Calculated properties

Crystal & Space group & Method & Calculated minimum direct gap minus fundamental gap from G0W0, excluding exciton binding [eV] \\
\hline
La3Al5O12 & Ia-3d & G0W0 from r²SCAN & 0.00 \\
spinel ZnIn2O4 & Fd-3m & G0W0 from r²SCAN & 0.03 \\
LaYO3 & Ibca & G0W0 from r²SCAN & 0.00 \\
LiGeSbTe3 & P3m1 & G0W0 from r²SCAN & 0.07 \\
hexagonal La$_2$O$_3$ & P$\bar{3}$m1, no. 164 & G0W0 from r²SCAN & 0.15 \\
CsLuCdTe$_3$ & Cmcm, no. 63 & G0W0 from r²SCAN & 0.05 \\
brownmillerite Sr2In2O5 & Ima2 & G0W0 from r²SCAN & 0.00 \\
InAlO3 & P63/mmc & G0W0 from r²SCAN & 0.43 \\
Ca$_2$ZnO$_3$ & Cmc2$_1$, no. 36 & G0W0 from r²SCAN & 0.14 \\
C$_7$H$_2$N$_2$S$_2$F$_3$ & P$\bar{1}$, no. 2 & G0W0 from r²SCAN & 0.02 \\
Sc2Ti2O7 & C2/m & G0W0 from r²SCAN & 0.11 \\
C$_{22}$H$_4$O$_2$F$_8$ & P$\bar{1}$, no. 2 & G0W0 from r²SCAN & 0.09 \\
InSiTe$_3$ & P$\bar{3}$1m, no. 162 & G0W0 from r²SCAN & 0.27 \\
Hf$_3$ZrO$_8$ & P1, no. 1 & G0W0 from r²SCAN & 0.29 \\
LaMoN$_3$ & C2/c, no. 15 & G0W0 from r²SCAN & 0.04 \\
Na$_8$Al$_6$Si$_6$O$_{25}$ & P23, no. 195 & G0W0 from r²SCAN & 0.00 \\
powellite (CaMoO$_4$) & - & G0W0 from r²SCAN & 0.00 \\
InTeS & P2$_1$/c, no. 14 & G0W0 from r²SCAN & 0.18 \\
Li$_6$Si$_2$O$_7$ & P$\bar{4}$2$_1$m, no. 113 & G0W0 from r²SCAN & 0.20 \\
Na$_4$SiO$_4$ & P$\bar{1}$, no. 2 & G0W0 from r²SCAN & 0.09 \\
ZnTaO$_3$ & P$\bar{1}$, no. 2 & G0W0 from r²SCAN & 0.10 \\
Ba$_3$AlS$_4$Cl & Pnma, no. 62 & G0W0 from r²SCAN & 0.12 \\
ZrGe$_2$O$_6$ & P4$_2$/mnm, no. 136 & G0W0 from r²SCAN & 0.00 \\
CaGeO$_3$ wollastonite & - & G0W0 from r²SCAN & 0.14 \\